Simulation summary

hexagonal Y3Ge5 [P-62c, no. 190] by r2SCAN meta-GGA -> average volume per atom 21 Å3/atom